First-principles data

crystal, space group, system, theory, remark, result
amorphous Ga-Zn oxide (Ga:Zn = 1:1), -, "O atom (bonded to 2 Ga and 1 Zn; 3.13 Å from the defect) at an O vacancy holding one H (charge -1; as H on metal; the missing O was bonded to 2 Ga and 1 Zn; nearest metals Zn at 1.7 Å, Ga at 1.7 Å, Ga at 2.1 Å, Zn at 3.4 Å and Ga at 3.5 Å)", r²SCAN, "not checked against measurements; a learned potential made the glass; metals trap two of the electrons; without the cell's charged background, about 0.2 eV higher per unit of positive charge; with the core hole its sign may differ", initial-state ΔBE(O 1s) vs. the O mean in the defect-free film 0.21 eV; initial-state O 1s core-level binding energy shift relative to the same atom in the defect-free structure 0.01 eV
stibnite diantimony trisulfide, -, "substitutional Nb impurity at the Sb site (Nb_Sb), Wyckoff position 4c, coordinated by 5 S at an average distance of 2.70 Å", HSE06, a charge may not be stable; a further charge may be stable; the carriers may be the host's own, lowest charge state that is stable -4 e
o-hafnium(IV) oxide, Pca2_1, "substitutional Mg impurity at the Hf site next to a substitutional C impurity at the O site (Mg_Hf–C_O), charge +1, spin 1/2, on the O site with 3 Hf at a mean 2.10 Å, about C1 symmetry, nucleus: O with 4 Hf at 2.09 to 2.29 Å, 2.59 Å from the atom with the most spin", HSE06, the electron may be partly the host's own, net p-electron spin within the atom's projector augmented-wave sphere 0.013 electrons
periclase (magnesium monoxide), -, "interstitial H next to a substitutional Ga impurity at the Mg site (H_i–Ga_Mg), charge -2, atom: Ga with 1 H at 1.69 Å, 6 O at 2.32 to 2.46 Å and 7 Mg at 2.83 to 2.98 Å, part of the defect", r²SCAN ΔSCF, "such values missed their lab check, which had only other elements", "Ga 2p BE shift referenced to the gallium-on-magnesium defect with charge +1 -3.65 eV; initial-state term of ΔEB(Ga 2p) (reference: Ga on the Mg site, defect charge +1) -3.06 eV; final-state screening term in ΔEB(Ga 2p) relative to Ga_Mg(q = +1) -0.59 eV"
amorphous SiO2 bearing 4.1 OH groups per square nanometer, -, "I atom (in I2Si; bonded to Si; one of 2 alike) of the adsorbed product of the step O-H* + O-SiI3* → (O)2SiI2* + HI (earlier: SiI4 binds at O-H and loses I as HI), coverage 0.69 × 10¹⁴ cm⁻²", HSE06 ΔSCF on r²SCAN+rVV10 geometries, "its lab check passed, but had no case like this; one small patch, and a learned potential made the glass; the surface is metastable, as it has a lower form; the product may have lower forms", "I 3d5/2 binding energy (referenced to the vacuum level of the adsorbate-free surface, calibrated to one measured line) 626.27 eV"
a-InZnO (In:Zn = 2:1), -, "O atom (bonded to 2 In and 1 Zn; 3.30 Å from the defect) at an O vacancy holding one H (charge -1; as H on metal; the missing O was bonded to 3 In and 1 Zn; nearest metals In at 1.8 Å, In at 2.3 Å, Zn at 2.7 Å, In at 3.7 Å and In at 3.8 Å)", HSE06 on r²SCAN geometries, "such values missed their lab check; a learned potential made the glass; it may ionize in a larger cell; metals trap two of the electrons, and in HSE06 such forms are almost never as stable as charge +1", oxygen-17 quadrupolar coupling C_Q 4.30 MHz
a-GaZnO (Ga:Zn = 2:1), -, "O atom (bonded to 2 Ga and 1 Zn; to 3 Ga without the defect; 2.61 Å from the defect) at an O vacancy with one H 2.5 Å away (charge -1; as H on metal; the missing O was bonded to 2 Ga and 2 Zn; the metals nearest to the vacant site are Zn at 1.6 Å, Ga at 2.1 Å, Ga at 2.2 Å, Zn at 2.4 Å and Ga at 3.6 Å)", HSE06 on r²SCAN geometries, such values missed their lab check; a learned potential made the glass; metals trap two of the electrons, oxygen-17 quadrupolar coupling C_Q -5.09 MHz
elemental rhodium (Rh), Fm-3m, "Os diffusion by exchange with a vacancy, occupying the Rh lattice site, associated with a missing Rh atom", r²SCAN, not checked against measurements, "migration barrier in all three dimensions 2.58 eV; energy of the highest solute–vacancy exchange transition state above the lowest-energy solute–vacancy pair 2.58 eV; vacancy–solute binding energy, positive for attraction 0.02 eV"